Simulation summary

compound & symmetry & case & method & result \\
\hline
monoclinic MgAg$_{2}$SiS$_{2}$Se$_{2}$ & C2 & - & PBEsol & CBM effective mass 0.17 mₑ \\
W2Cu5Pt7Pd2 & I-42m & - & EAM (force field) & elastic modulus C$_{44}$ 94.94 GPa; Poisson's ratio (Voigt–Reuss–Hill average) 0.386; speed of sound (longitudinal, polycrystalline) 4.154 km/s; v$_{t}$ (polycrystal) 1.793 km/s; Θ$_{D}$ (elastic) 249.8 K \\
Y2Ni3SnGe4 & P-4m2 & - & HSE06 & average volume per atom 17 Å^3/atom \\
orthorhombic SnSi$_{4}$C$_{3}$Ge$_{2}$ & Imm2 & (100)-plane biaxial strain: +1% & GFN1-xTB (tight binding) & average volume per atom 17 Å^3/atom \\